First-principles data

At the PBEsol level, VMnAg5 [No. 8] (remark: not the ground state) shows a net moment of 0.94 μB/atom.

According to PBE+U, Li2Cr4O7 [No. 15] has a net moment of 0.00 μB/atom.

At the TPSS level, L12 MnNi3 shows a net moment of 1.24 μB/atom. Experimentally, it has a saturation moment per atom of 1.1 μB (Cu3Au(L1_2) type, ordered, extrapolated to 0 K, highest reported value).

At the PBEsol+D3(BJ) level, Cu2Zn3O5 [No. 160] shows a net moment of 0.00 μB/atom.